AlMo2O6 (P4_2/mnm) by DFT-HSE06 → E_f -2.22 eV atom⁻¹